- Sr-åkermanite (Sr2MgSi2O7) [P-421m], substitutional Rb impurity at the Sr site, 1 out of 8: r2SCAN substitution energy 5.8 eV
- HgZn3S3Te [P3m1], substitutional P impurity at the S site (next to 3 Hg and 1 Zn), 1 out of 12: r2SCAN substitution energy 1.2 eV
- Sc4Ru2GaSn [R-3m], substitutional Al impurity at the Ga site, 1 out of 4: rev-vdW-DF2 (remark: doubtful: it includes the strain energy of another functional's geometry) substitution energy 0.3 eV
- Mg9InSn2 [P4/mmm], substitutional Tl impurity at the In site, 1 out of 4: r2SCAN+SOC (remark: doubtful: it includes the strain energy of another functional's geometry) substitution energy 0.2 eV
- Sc6CuTe2 [P-62m], substitutional I impurity at the Te site, 1 out of 6: mBEEF (remark: doubtful: it includes the strain energy of another functional's geometry) substitution energy 1.4 eV
- Ti3Ge [I4/mmm], substitutional Sn impurity at the Ge site, 1 out of 9: SevenNet-0 (machine-learned potential) substitution energy 0.5 eV
- InGa2AlP4 [I-4], substitutional Cd impurity at the Al site, 1 out of 4: PBEsol substitution energy 1.8 eV
- TaV2Ga [P4/mmm], Pb substituting for Ga, 1 in 8: r2SCAN substitution energy 1.8 eV